Computed values

compound & space group & functional & result \\
\hline
Tb3Ru4Si12 & Cmce & DFT (r2SCAN) & Tb 5d partial density of states at the Fermi level per eV per Tb atom 0.31; Ru 4d partial density of states at the Fermi level per eV per Ru atom 0.31; Si 3p partial density of states at the Fermi level per eV per Si atom 0.11 \\
orthorhombic In$_{9}$Cu$_{4}$Sc$_{11}$ & Cmmm & DFT (r2SCAN) & Sc 3d partial density of states at the Fermi level per eV per Sc atom 0.84; Cu 3d partial density of states at the Fermi level per eV per Cu atom 0.097; In 5s partial density of states at the Fermi level per eV per In atom 0.026; In 5p partial density of states at the Fermi level per eV per In atom 0.23 \\
cubic RhRuNbSc & F$\bar{4}$3m & DFT (r2SCAN) & Sc 3d partial density of states at the Fermi level per eV per Sc atom 0.32; Nb 4d partial density of states at the Fermi level per eV per Nb atom 1.06; Ru 4d partial density of states at the Fermi level per eV per Ru atom 0.57; Rh 4d partial density of states at the Fermi level per eV per Rh atom 0.93 \\
ScCu2AgGa2 & P-3m1 & DFT (r2SCAN) & Sc 3d partial density of states at the Fermi level per eV per Sc atom 1.07; Cu 3d partial density of states at the Fermi level per eV per Cu atom 0.14; Ag 4d partial density of states at the Fermi level per eV per Ag atom 0.087; Ga 4s partial density of states at the Fermi level per eV per Ga atom 0.034; Ga 4p partial density of states at the Fermi level per eV per Ga atom 0.46 \\
hexagonal Ga$_{5}$Mg & P$\bar{6}$2m & DFT (r2SCAN) & Ga 4s partial density of states at the Fermi level per eV per Ga atom 0.12; Ga 4p partial density of states at the Fermi level per eV per Ga atom 0.30 \\
rhombohedral PaSc$_{3}$Tl$_{4}$Te$_{8}$ & R$\bar{3}$m & r2SCAN+rVV10 & Te 5p partial density of states at the Fermi level per eV per Te atom 0.027 \\
monoclinic V$_{5}$P$_{6}$O$_{22}$ & P2$_{1}$/c & r2SCAN+U & V 3d partial density of states at the Fermi level per eV per V atom 1.47; P 3p partial density of states at the Fermi level per eV per P atom 0.013; O 2p partial density of states at the Fermi level per eV per O atom 0.040 \\
tetragonal Ga$_{2}$TiHf & P4/mmm & DFT (r2SCAN) & Hf 5d partial density of states at the Fermi level per eV per Hf atom 0.63; Ti 3d partial density of states at the Fermi level per eV per Ti atom 1.04; Ga 4s partial density of states at the Fermi level per eV per Ga atom 0.027; Ga 4p partial density of states at the Fermi level per eV per Ga atom 0.17 \\
tetragonal SnZn$_{2}$Sc$_{5}$ & I4/mcm & DFT (r2SCAN) & Sc 3d partial density of states at the Fermi level per eV per Sc atom 0.58; Zn 3d partial density of states at the Fermi level per eV per Zn atom 0.009; Sn 5s partial density of states at the Fermi level per eV per Sn atom 0.002; Sn 5p partial density of states at the Fermi level per eV per Sn atom 0.12 \\
La4Zn2N & C2/m & DFT (r2SCAN) & La 5d partial density of states at the Fermi level per eV per La atom 0.93; La 4f partial density of states at the Fermi level per eV per La atom 0.084; Zn 3d partial density of states at the Fermi level per eV per Zn atom 0.010; N 2p partial density of states at the Fermi level per eV per N atom 0.090 \\
orthorhombic Co$_{6}$Hf$_{5}$Sc & Cmmm & DFT (r2SCAN) & Sc 3d partial density of states at the Fermi level per eV per Sc atom 0.31; Hf 5d partial density of states at the Fermi level per eV per Hf atom 0.40; Co 3d partial density of states at the Fermi level per eV per Co atom 0.14 \\
cubic SnV$_{4}$Nb & F$\bar{4}$3m & DFT (r2SCAN) & Nb 4d partial density of states at the Fermi level per eV per Nb atom 1.46; V 3d partial density of states at the Fermi level per eV per V atom 1.52; Sn 5s partial density of states at the Fermi level per eV per Sn atom 0.010; Sn 5p partial density of states at the Fermi level per eV per Sn atom 0.16 \\
CsCl-type InLa & - & DFT (r2SCAN) & La 5d partial density of states at the Fermi level per eV per La atom 0.56; La 4f partial density of states at the Fermi level per eV per La atom 0.052; In 5s partial density of states at the Fermi level per eV per In atom 0.034; In 5p partial density of states at the Fermi level per eV per In atom 0.18 \\
BaAuSn & Imm2 & DFT (r2SCAN) & Ba 5d partial density of states at the Fermi level per eV per Ba atom 0.33; Au 5d partial density of states at the Fermi level per eV per Au atom 0.034; Sn 5s partial density of states at the Fermi level per eV per Sn atom 0.042; Sn 5p partial density of states at the Fermi level per eV per Sn atom 0.24 \\
monoclinic Pd$_{6}$Ni$_{2}$Mo & C2/m & DFT (r2SCAN) & Mo 4d partial density of states at the Fermi level per eV per Mo atom 1.22; Ni 3d partial density of states at the Fermi level per eV per Ni atom 1.32; Pd 4d partial density of states at the Fermi level per eV per Pd atom 0.75 \\
orthorhombic Bi$_{2}$Sn$_{2}$La & Cmcm & r2SCAN+rVV10 & La 5d partial density of states at the Fermi level per eV per La atom 0.46; La 4f partial density of states at the Fermi level per eV per La atom 0.16; Sn 5s partial density of states at the Fermi level per eV per Sn atom 0.088; Sn 5p partial density of states at the Fermi level per eV per Sn atom 0.48; Bi 6s partial density of states at the Fermi level per eV per Bi atom 0.030; Bi 6p partial density of states at the Fermi level per eV per Bi atom 0.45 \\
tetragonal AlGaRh$_{2}$ & P4/mmm & DFT (r2SCAN) & Rh 4d partial density of states at the Fermi level per eV per Rh atom 0.35; Ga 4s partial density of states at the Fermi level per eV per Ga atom 0.007; Ga 4p partial density of states at the Fermi level per eV per Ga atom 0.15; Al 3p partial density of states at the Fermi level per eV per Al atom 0.14 \\
orthorhombic Sn$_{2}$RhMg$_{3}$ & Immm & DFT (r2SCAN) & Rh 4d partial density of states at the Fermi level per eV per Rh atom 0.47; Sn 5s partial density of states at the Fermi level per eV per Sn atom 0.033; Sn 5p partial density of states at the Fermi level per eV per Sn atom 0.67 \\
TiAl3-type Pd$_{3}$V & - & DFT (r2SCAN) & V 3d partial density of states at the Fermi level per eV per V atom 1.38; Pd 4d partial density of states at the Fermi level per eV per Pd atom 0.39 \\
tetragonal Rh$_{5}$ZrSc$_{2}$B$_{2}$ & P4/mbm & DFT (r2SCAN) & Sc 3d partial density of states at the Fermi level per eV per Sc atom 0.14; Zr 4d partial density of states at the Fermi level per eV per Zr atom 0.19; Rh 4d partial density of states at the Fermi level per eV per Rh atom 0.20; B 2p partial density of states at the Fermi level per eV per B atom 0.11 \\
La2Zn6Ge3 & P-62m & DFT (r2SCAN) & La 5d partial density of states at the Fermi level per eV per La atom 0.20; La 4f partial density of states at the Fermi level per eV per La atom 0.029; Zn 3d partial density of states at the Fermi level per eV per Zn atom 0.002; Ge 4s partial density of states at the Fermi level per eV per Ge atom 0.008; Ge 4p partial density of states at the Fermi level per eV per Ge atom 0.046 \\
monoclinic ZrYSr$_{2}$As$_{4}$ & P2/m & r2SCAN+rVV10 & Sr 4d partial density of states at the Fermi level per eV per Sr atom 0.18; Y 4d partial density of states at the Fermi level per eV per Y atom 0.15; Zr 4d partial density of states at the Fermi level per eV per Zr atom 0.16; As 4s partial density of states at the Fermi level per eV per As atom 0.004; As 4p partial density of states at the Fermi level per eV per As atom 0.52 \\
MnPd2Sn4 & R-3m & DFT (r2SCAN) & Mn 3d partial density of states at the Fermi level per eV per Mn atom 0.31; Pd 4d partial density of states at the Fermi level per eV per Pd atom 0.18; Sn 5s partial density of states at the Fermi level per eV per Sn atom 0.087; Sn 5p partial density of states at the Fermi level per eV per Sn atom 0.32 \\
tetragonal ZnMg$_{4}$ & I4/m & DFT (r2SCAN) & Zn 3d partial density of states at the Fermi level per eV per Zn atom 0.005 \\